DFT results

FeSb (space group No. 194), antiferromagnetic order between adjacent (0001) planes
functional: LDA
magnetic moment per atom: 0.0 μB/atom

TaNbCN (space group No. 156)
functional: TPSS
electronic density of states near the Fermi level (within about 0.4 eV): 0.497 states/eV per atom

Cd₄NiO₅ (space group No. 166)
functional: r²SCAN
largest single-site spin moment (m_max): 1.650 Bohr magnetons

InGaAl2Se6 (space group R3)
functional: r²SCAN+D3(BJ)
remark: doubtful: it includes the strain energy of another functional's geometry
ΔHf: -0.7 eV per atom